ordered Mg0.2Hg0.8S0.2Te0.8 [I-4m2, No. 119] ((001) in-plane biaxial strain of +0.75%) was studied in DFT-PBEsol (remark: without LO-TO splitting), where its highest Γ-point phonon frequency equals 264 cm-1.

Within DFT-PBEsol, Y2LuInO [P4/mmm, No. 123] is found to have a DOS near EF (about ±0.2 eV) of 0.589 states/eV per atom, a G_VRH of 53.54 GPa, a Hill Young's modulus EH of 134.1 GPa, a C11 of 161.8 GPa, a C12 of 38.96 GPa and a C13 of 59.59 GPa.

NbMo5 [Cmmm, No. 65] was studied in DFT-HSE06, where its average volume per atom equals 15.8 Å³ per atom.

AgAl3P2Se2 [P-4m2, No. 115] was studied in SOGGA11-X, where its computed Eg (direct) equals 4.079 eV.

Al4CSO3 [Cmc21, No. 36] was studied in DFT (LDA), where its formation enthalpy equals -2.17 eV atom⁻¹.

Within DFT-PBEsol, ordered Na0.5Li0.5ScTe2 [I-4, No. 82] is found to have a frequency of the lowest Γ-point optical mode (negative values denote imaginary frequencies) of 33.76 cm-1, a relative permittivity εr (electronic contribution, averaged over directions) of 5.666, a direction-averaged n(0) of 2.380 and a signed birefringence (nε − nω) of 0.028.

Within DFT-HSE06, Li5PS [P4/mmm, No. 123] (under uniaxial strain of -0.8% in the [001] direction) is found to have a computed Eg (direct) of 2.866 eV.

Within DFT (LDA), PbGe3Si8 [P3m1, No. 156] is found to have an average volume per atom of 21.3 Å³ per atom.

BaTa2O6 [P-31m, No. 162] ((0001) in-plane biaxial strain of +0.8%) was studied in DFT-r2SCAN (remark: without LO-TO splitting), where its highest Γ-point phonon frequency equals 766 cm-1.

Within DFT-PBEsol, BaCa2Zn [P4/mmm, No. 123] is found to have a DOS near EF (about ±0.2 eV) of 1.094 states/eV per atom, a mean carrier speed at the Fermi energy of 2.748 10⁵ m/s, a G_VRH of 12.63 GPa, a Hill Young's modulus EH of 31.00 GPa, a C11 of 41.70 GPa and a C12 of 2.99 GPa.

Within DFT-HSE06, Cs2NaAsBr5Cl [I4mm, No. 107] is found to have a computed Eg of 3.30 eV.

IrPt3 [Pm-3m, No. 221] was studied in DFT-HSE06 (remark: doubtful), where its mean carrier speed at the Fermi energy equals 4.235 10⁵ m/s.

Within DFT-r2SCAN, ordered Mg0.5Zn0.5La2N2 [Cmmm, No. 65] is found to have a computed Eg of 0.00 eV.

Within PET-OMAD-S (machine-learned potential), ordered Mg0.75Zn0.25Se [R-3m, No. 166] is found to have a frequency of the lowest Γ-point optical mode (negative values denote imaginary frequencies) of 50.40 cm-1.

Within DFT-PBEsol, In2Ge2Te7 [Fd-3m, No. 227] is found to have an average volume per atom of 31.0 Å³ per atom.

Within WC, KNaMg2As2 [P4mm] is found to have an electron effective mass m* of 0.12 m0.

LiIn3P2Se2 [P-4m2] was studied in DFT-PBEsol (remark: doubtful), where its static εr equals 11.5.

Ge3Si11 [R3m] was studied in PBE0, where its computed Eg (direct) equals 2.568 eV.

Within rMGGAC, Cs2KRbAgAuP2 [P1, No. 1] is found to have a computed Eg of 1.35 eV.

Within r2SCAN+D3(BJ), Sr4AgAs [P2/m, No. 10] is found to have a bulk elastic modulus of 19 GPa.

Cu2GaBS4 [I-4, No. 82] (under uniaxial strain of +3% in the [100] direction) was studied in r2SCAN+SOC, where its total energy per atom referenced to zero strain equals 4.104 meV per atom and its σ_uniaxial (tensile > 0) equals 2.743 GPa.

MnAu5 [P-62m, No. 189] (at 9 gigapascals) was studied in TM, where its average volume per atom equals 15.9 Å³ per atom.

Within DFT-PBEsol, Li2CaMgBr6 [R3, No. 146] is found to have a relative permittivity εr (electronic contribution, averaged over directions) of 3.517, a direction-averaged n(0) of 1.875 and a signed birefringence (nε − nω) of 0.006.

Within DFT-r2SCAN, SrCd2AgZn [Fmm2, No. 42] is found to have an average volume per atom of 24.0 Å³ per atom.